DFT results

With HISS, we obtain for W on Ga's site near the interface of amorphous HfO2 on amorphous InGa3Zn2O8 (4.0 Å into the amorphous InGa3Zn2O8 from interface 1) (remark: one site in one model; the glass itself may hold the carrier; includes a wider rearrangement of the stack; the same calculation in HSE06 missed its lab check) a +3/+2 CTL referenced to the VBM of amorphous InGa<sub>3</sub>Zn<sub>2</sub>O<sub>8</sub> of 3.31 eV. Calculations on the gas-phase reaction MoO2F2 → MoOF2 + O with optB88-vdW//PBE0-D3(BJ) (remark: not checked against measurements) yield a ΔH<sub>rxn</sub> at 298 K of 686.1 kJ mol⁻¹. Calculations on the gas-phase DEA reaction PtF<sub>5</sub> + e⁻ → PtF<sub>4</sub> + F⁻ with r2SCAN-D4//ωB97X-D3(BJ) (remark: not checked against measurements) yield a thermodynamic threshold (T = 0 K) of -1.71 eV. With r2SCAN meta-GGA, we obtain for an O atom (bonded to 3 In; 3.22 Å from the defect) at interstitial H (charge +1; as a hydroxyl; nearest metals In at 2.8 Å, In at 2.8 Å, Ga at 2.8 Å, In at 2.9 Å and Ga at 2.9 Å) in amorphous InGaZnO4 of low density (4.75 g/cm³) (remark: not checked against measurements; a learned potential made the glass; without the cell's charged background, about 0.2 eV higher per unit of positive charge; with the core hole its sign may differ) an initial-state ΔBE(O 1s) vs. the O mean in the defect-free film of -0.07 eV and an initial-state O 1s core-level binding energy shift relative to the same atom in the defect-free structure of 0.20 eV. With r2SCAN+rVV10, we obtain for the reaction GaI* + 2 F* → Ga vacancy + GaF2I(g) at a top Ga atom (originally bonded to 3 F and 2 O) on F-terminated β-Ga<sub>2</sub>O<sub>3</sub>(010) (11.6 F/nm²) (1.37 nm² surface cell) (remark: not checked against measurements; the surface is metastable, as it has a lower form) an energy to desorb the etch product of 5.06 eV. With a mean-field microkinetic model on optB88-vdW//rev-vdW-DF2 (worse than guessing on published processes), we obtain for thermal ALD of Mo<sub>3</sub>Si on Si-terminated Mo<sub>3</sub>Si(110) using MoCl<sub>4</sub>, Si<sub>2</sub>Cl<sub>6</sub> and H<sub>2</sub> in sequence (doses: 10 Pa for 2 s then 100 Pa for 10 s then 100 Pa for 10 s, with 5 s purges) (remark: this model missed its lab check; self-limited growth; the amount may depend on the film's assumed reach) a net areal density of Mo atoms added per cycle at 200 °C of 3.6 atoms/nm² and a net areal density of Si atoms added per cycle at 200 °C of 0.77 atoms/nm². Calculations on the gas-phase dissociative ionization e⁻ + BH(NEtMe) → BH + NEtMe⁺ (rearranged) + 2 e⁻ with B2GP-PLYP-D3(BJ)//ωB97X-D3(BJ) (remark: not checked against measurements) yield a thermodynamic threshold (T = 0 K) of 9.88 eV. With ωB97M-V//ωB97X-D3(BJ), we obtain for the gas-phase dissociative ionization e⁻ + AlMe(NEtMe) → AlMe + NEtMe⁺ (rearranged) + 2 e⁻ (remark: not checked against measurements) a thermodynamic threshold (T = 0 K) of 7.37 eV. Calculations on the aqueous cleavage of the Hf-O bond of Hf(OH)3-OY(OH)2(H2O) (a cluster model of doped or mixed HfO2) by HF2⁻ (1 M etchant, 3 more waters treated explicitly, bond from the metal to the incoming group forms first) with ωB97M-V/C-PCM//B3LYP-D4 (remark: this method missed its lab check; the change with temperature is unreliable; rough, as its top isn't a saddle; the metal has fewer neighbors than in many solids, so may react far more easily than its film; the metal may hold too few waters; ωB97M-V's barriers on metals are below measured ones; forms with a further bridge, which can be much lower, were left out) yield a log10 k (Eyring, per bond, k in s⁻¹, 80 °C, 1 M etchant) of 3.2. Calculations on an isolated pair of neutral B and Rh atoms (lowest electronic state found, the interaction energy over the bare nuclei's repulsion) with scalar-relativistic r2SCAN (remark: not checked against measurements) yield a screening function at an interatomic distance of 0.125 Å of 0.398, a screening function at an interatomic distance of 0.15 Å of 0.345, a screening function at an interatomic distance of 0.2 Å of 0.272, a screening function at an interatomic distance of 0.25 Å of 0.218, a screening function at an interatomic distance of 0.3 Å of 0.172 and a screening function at an interatomic distance of 0.35 Å of 0.137. With r2SCAN+rVV10 on rescaled r2SCAN geometries, we obtain for O trapped at a vacancy of Si in RhSi in Pnma (O next to 2 Si and 1 Rh, including the vacancy's formation, O taken from O2 gas, removed Si referred to the pure element) (remark: not checked against measurements) a heat of solution without zero-point correction of 1.56 eV and a solution energy including r2SCAN zero-point energy of 1.58 eV. With ωB97X-D3(BJ), we obtain for gaseous GaMe(NEt2)⁺ (singlet, cation of: (diethylamido)(methyl)gallium) a Hirshfeld partial charge on gallium of 0.71 e, a methyl ligand Hirshfeld charge q(Me) of 0.06 e and a net Hirshfeld charge on the diethylamide ligand of 0.23 e. With HSE06 on r2SCAN+rVV10 geometries, we obtain for vacancy-compensated Al-doped Hf<sub>0.5</sub>Zr<sub>0.5</sub>O<sub>2</sub> in the antipolar Pbca structure, 6.25% Al on cation sites, 1.56% V_O on O sites (+2% biaxial strain relative to the polar phase's (111) plane, lowest-energy orientation for this phase, one Hf<sub>15</sub>Zr<sub>15</sub>Al<sub>2</sub>O<sub>63</sub> SQS cell) (remark: not checked against measurements) an energy difference from the polar Pca2_1 film, E − E<sub>film</sub>(Pca2_1) of 17.5 meV per formula unit. With r2SCAN meta-GGA, we obtain for Al-terminated θ-CuAl2(100) roughened by a half-monolayer strip of its own atoms between two straight steps (cut with its top layer 1.09 Å above the next (Al) layer, steps about 12.0 Å apart, 115 Å² surface cell) (remark: not checked against measurements; the bare face reconstructs in this cell) a k∥-conserving fraction of electron reflection of 0.36 and a probability of electron reflection into another band of 0.44. With r2SCAN ΔSCF, we obtain for an O atom (neighbours Ga at 1.91 Å (which has 3 O), Zn at 1.96 Å (4 O), Zn at 2.02 Å (4 O), Zn at 2.05 Å (4 O); 2.48 Å from the defect) at an O vacancy (charge 0; the missing O was bonded to 1 In, 1 Ga and 2 Zn; nearest metals Ga at 1.5 Å, In at 2.0 Å, Zn at 2.1 Å, Zn at 2.8 Å and Zn at 2.9 Å) in a-InGaZnO (In:Ga:Zn = 5:1:6) (remark: not checked against measurements; a learned potential made the glass) a ΔE<sub>B</sub>(O 1s) with respect to the pristine-film O average of 0.51 eV. Calculations on the gas-phase dissociation ZrCl3(OSiMe3)⁺ → ZrCl3⁺ + OSiMe3 with ωB97M-V//ωB97X-D3(BJ) (remark: not checked against measurements) yield a ΔE<sub>diss</sub>(0 K) of 4.04 eV. Calculations on the reaction MeCpH* → (MeCp)* + H* on Ir(211) (MeCpH: 1-methylcyclopentadiene) with RPBE//rev-vdW-DF2 (remark: not checked against measurements) yield a reaction energy relative to isolated adsorbed species, without coadsorbate interactions of -0.24 eV. Calculations on the gas-phase electron-impact dissociative ionization SnH<sub>2</sub>(AsH<sub>3</sub>) + e⁻ → H⁺ + SnH(AsH<sub>3</sub>) + 2e⁻ with CCSD(T)//ωB97X-D3(BJ) (remark: not checked against measurements) yield a thermodynamic threshold (T = 0 K) of 16.28 eV. With r2SCAN+rVV10, we obtain for the reaction O-H* + Ta(NMe2)5 → O-Ta(NMe2)4* + HNMe2 (Ta(NMe2)5 = pentakis(dimethylamido)tantalum) at a full inhibitor layer of bis(dimethylamino)dimethylsilane (bound by SiMe2(NMe2)2 + H* → SiC4H12N* + C2H7N; 2.1 per nm²) on amorphous SiO2 with 4.1 OH per nm² (1.45 nm² cell) (remark: an unconfirmed saddle; one patch of a glass that a learned potential made; the slab has a lower form) a net Bader charge of the reacting O atom at the TS of -1.58 e, a net Bader charge of the reacting H atom at the TS of 0.52 e, a net Bader charge of the reacting Ta atom at the TS of 2.61 e and a net Bader charge of the reacting N atom at the TS of -1.22 e. With r2SCAN on r2SCAN+rVV10 geometries, we obtain for a surface W atom (bonded to H and 10 W, and to Si of the adsorbate; 0.1 Å above the adsorbate-free surface's top heavy atom; one of 6 alike) beside reacted trisilylamine (split into H8NSi3 (on W) and H (on W)) on bare W(110) (coverage 0.88 per nm²) (remark: other products may be lower) a ground-state q<sub>Bader</sub>(W) of 0.16 e, a Bader charge of W with the core hole (hole charge included) of -0.48 e and a range of initial-state W 4f7/2 core-level shifts among like atoms (max − min) of 0.37 eV. Calculations on LaScO<sub>3</sub> in its perovskite form (space group Pnma, zero stress, pseudocubic axes with a ≤ b ≤ c) with DFT (PBEsol) (remark: the same calculation in r2SCAN+rVV10 missed its lab check) yield a wavenumber of the soft transverse optical phonon polarised along a of 134 cm-1, a wavenumber of the soft transverse optical phonon polarised along b of 156 cm-1, a soft-mode frequency along the c axis of 156 cm-1, a fractional soft-mode contribution to ε<sub>ion</sub> along a of 0.60, a soft-mode fraction of the ionic dielectric constant along b of 0.29 and a soft-mode fraction of the ionic dielectric constant along c of 0.29. Calculations on a free-standing (011) slab of polar orthorhombic (Pca21) ZrO<sub>2</sub> with 5 cation layers (without surface passivation, polar axis along [001]) with r2SCAN+rVV10 (remark: the same calculation in HSE06 missed its lab check; it may have no barrier to the lower form; only metastable; the k-mesh can miss a band edge) yield a bulk-based ionization potential (IP) of the positive polar face of 5.54 eV and an ionisation energy I from bulk E<sub>v</sub> at the surface with negative bound charge of 6.85 eV. With DFT (PBEsol), we obtain for S at the Σ5 symmetric tilt grain boundary on the (310) plane with [001] tilt axis in fcc Ag (areal solute density 1/1.07 nm⁻²) (remark: only its sign in r2SCAN was checked against measurements) a free-surface minus interface segregation energy per solute atom (Rice-Wang, negative = embrittling), with the most stable site on either fracture surface of -0.92 eV. With collision theory for hard spheres 5 Å across, we obtain for the gas-phase insertion reaction of SiCl<sub>2</sub> with MoCl<sub>4</sub> giving Mo(SiCl<sub>3</sub>)Cl<sub>3</sub> (remark: not checked against measurements; no saddle was found, and the real rate may be far lower; may be far slower at low pressure) a log10 k<sub>∞</sub> at 100 °C (upper limit, k<sub>∞</sub> in cm³ molecule⁻¹ s⁻¹) of -9.6, a log10 k<sub>∞</sub> at 200 °C (upper limit, k<sub>∞</sub> in cm³ molecule⁻¹ s⁻¹) of -9.5, a log10 k<sub>∞</sub> at 300 °C (upper limit, k<sub>∞</sub> in cm³ molecule⁻¹ s⁻¹) of -9.5 and a log10 k<sub>∞</sub> at 400 °C (upper limit, k<sub>∞</sub> in cm³ molecule⁻¹ s⁻¹) of -9.5. With transition-state theory on rev-vdW-DF2//r2SCAN+rVV10, we obtain for the reaction HfCl4 → HfCl3* + Cl* at a full inhibitor layer of acetylacetone (enol) (bound by Hacac → C5H7O2* + ½ H2; 2.4 per nm²), less one molecule per cell, on pristine Pt(111) (in-plane cell area 1.67 nm², pressure of the gas 10 Pa) (remark: not checked against measurements; from a constrained structure, not a true saddle; with estimated vibrations) an Arrhenius parameter E<sub>a</sub> for the rate constant from the adsorbed state at 250 °C of 0.36 eV, a common logarithm of the forward reaction rate coefficient (per second, from the adsorbed state) at 250 °C of 9.6, a log10 k<sub>r</sub> (reverse reaction, k<sub>r</sub> in s⁻¹) at 250 °C of 12.3 and a log10 of the forward rate per site in s⁻¹ at 250 °C, ignoring the reverse reaction of 4.1. Calculations on Ag4 cluster on freestanding monolayer MoS<sub>2</sub> with one in 16 top S atoms missing (most stable isomer not lying flat on the surface) with r2SCAN+rVV10 yield a minimum intra-cluster Ag-Ag bond length of 2.67 angstrom, a distance to the nearest surface S atom of 2.47 angstrom, a Bader net charge on the supported cluster (positive = electron-deficient) of 0.71 e, a cluster-projected net spin moment, Hirshfeld scheme of 0.1 μB and a cluster/support interaction energy with the isolated cluster kept at its adsorbed geometry (positive for attraction) of 4.49 eV. With HSE06 ΔSCF on r2SCAN+rVV10 geometries, we obtain for a C atom (in C5H5N; bonded to H, C and N) of reacted pyridine (inserted into a surface Si-Si bond) on Si(100)-(2×1), with one F on each dimer atom (coverage 0.85 per nm²) (remark: not checked against measurements; other products may be lower) a core-level C 1s binding-energy shift (relative to C bonded to H, N and C in gaseous pyridine) of -0.39 eV. Calculations on the gas-phase silylation Ir(MeCp)(chd) + SiH4 → Ir(SiH3)(chd) + MeCpH (MeCpH: 1-methylcyclopentadiene, chd: 1,3-cyclohexadiene) with ωB97X-D3(BJ) yield an entropy of reaction at 298 K and 1 bar of 57.5 J/(mol K) and a ΔZPVE from reactants to products of 3.2 kJ mol⁻¹. With DFT-LDA, we obtain for perovskite SrHfO<sub>3</sub> with 1 Mg and 2 Nb both substituting for Hf per 8 formula units (lowest-energy config. found, stress = 0, SG P-1, pseudocubic a ≤ b ≤ c) (remark: the same calculation in r2SCAN+rVV10 missed its lab check) a wavenumber of the soft transverse optical phonon polarised along a of 81 cm-1, a wavenumber of the soft transverse optical phonon polarised along b of 185 cm-1, a soft-mode frequency along the c axis of 161 cm-1, a fractional soft-mode contribution to ε<sub>ion</sub> along a of 0.12, a soft-mode fraction of the ionic dielectric constant along b of 0.16 and a soft-mode fraction of the ionic dielectric constant along c of 0.23. With rev-vdW-DF2//r2SCAN+rVV10, we obtain for the reaction Al* + F* + SiI4(g) → AlI* + SiFI3(g) at a top Al atom (originally bonded to 4 F and 2 O) on non-crystalline AlOF (reconstructed surface, 1.39 nm² cell) (remark: not checked against measurements; one site of one small amorphous model) a reaction energy for uptake of the ligand of -0.14 eV. Calculations on the reaction cyclo[CH(SiCl2)CHCHCHCH]* → cyclo[CH(SiCl)CHCHCHCH]* + Cl* on NiSi2(111) with non-spin-polarized r2SCAN+rVV10//rev-vdW-DF2 in VASP (remark: the same calculation in rev-vdW-DF2 missed its lab check; these minima needn't be the lowest) yield a forward barrier height from the neighbouring reactant-side minimum to the transition state of 0.986 eV and a reverse barrier from the local minimum just after the transition state of 0.638 eV. Calculations on one impact of a neutral 25 eV Ar atom on fluorinated monoclinic HfO<sub>2</sub>(-111) at a coverage of 18.3 F nm⁻² (incident along the normal, on a line that passes 1.14 Å from F 1.0 Å above the top and 1.30 Å from Hf 0.5 Å below the top, slab at 0 K) with r2SCAN molecular dynamics (remark: one trajectory, not a mean) yield a residual kinetic energy of the retained atoms when the run ends at 248 fs of 8.32 eV, a ΔPE at the last time step (248 fs) of 9.14 eV and a dissipated energy E<sub>diss</sub> from damping that mimics the surrounding solid (end of run, 248 fs) of 4.94 eV.